With r²SCAN, we obtain for tetragonal MgCdSn8Te10 (P4/m) an energy of mixing from CdSn4Te5 and MgSn4Te5 in the I4/m structure of 0.523 meV/atom.